Simulation summary

Q: What does r2SCAN give for HfTiRu2 (space group #225)?
A: The resistivity at 300 K of a square wire 8 nm wide in r2SCAN is 45.0 μΩ cm.

Task: estimate the r2SCAN+D4 result for ZrTe2Br5 (space group #12).
Answer: net magnetic moment 0.00 μB per atom